compound  symmetry  case  functional  remark  result
Sn6Ge3Si5  Cm  Sb substituting for Sn (site 2 of 6), 16.7% Sb  PBEsol  -  DOS within ~0.4 eV of E_F 0.241 states/eV per atom
Mo6IrPt  Pm-3, #200  Cu_Pt center, 1 in 4  PBEsol  -  DOS within ~0.4 eV of E_F 1.008 states/eV per atom
Mo2V2Se3Te5  Pm, #6  -  PBE+D3(BJ)  -  DOS within ~0.4 eV of E_F 0.488 states/eV per atom
Re2C  P6_3/mmc, #194  C_i^× center, 24-atom cell  PBEsol  -  DOS within ~0.4 eV of E_F 0.314 states/eV per atom
VSiC2  R3m  Sc substituting for V, 1 in 7  PBE  -  DOS within ~0.4 eV of E_F 0.408 states/eV per atom
Sc2AlCu  P4/mmm, #123  -  PBE  -  DOS within ~0.4 eV of E_F 0.813 states/eV per atom; enthalpy of mixing ΔH_mix from the Pm-3m end members ScCu and ScAl 24.63 meV/atom
Ga2SbBi  R3m, #160  V_Ga^× center (next to 3 Bi and 1 Sb), 28-atom cell  LDA  -  DOS within ~0.4 eV of E_F 0.292 states/eV per atom
V6GaSi  Pm-3  Ge substituting for Ga, 1 in 4  PBE  doubtful  DOS within ~0.4 eV of E_F 1.248 states/eV per atom
BaSrSi4  P-3m1, #164  In_Si center (site 1 of 2), 1 in 16  PBE  -  DOS within ~0.4 eV of E_F 0.330 states/eV per atom
Hf3NbC4  R-3m, #166  S_C center (next to 6 Hf), 1 in 16  PBE  -  DOS within ~0.4 eV of E_F 0.226 states/eV per atom
Ru3RhAl4  Im-3m  Pt substituting for Rh, 1 in 4  r²SCAN  -  DOS within ~0.4 eV of E_F 0.605 states/eV per atom
CoPtNi  P3m1, #156  -  PBE  -  DOS within ~0.4 eV of E_F 1.155 states/eV per atom; spin polarisation near the Fermi level -65.95 %; largest on-site spin moment 1.833 μB
Y5Si3  P63/mcm  -  rSCAN  -  DOS within ~0.4 eV of E_F 0.571 states/eV per atom
Pb2GeSn  R3m  Sb substituting for Ge, 25% Sb  LDA  -  DOS within ~0.4 eV of E_F 0.275 states/eV per atom
shandite-type Ni3In2S2  -  Ni_In^× center (6-fold site), 28-atom cell  PBEsol  -  DOS within ~0.4 eV of E_F 0.600 states/eV per atom; spin polarisation near the Fermi level -18.25 %; net spin magnetic moment per cell 0.724 μB; largest on-site spin moment 0.806 μB
Pd3PtGeSi3  Pm  -  RPBE  -  DOS within ~0.4 eV of E_F 0.264 states/eV per atom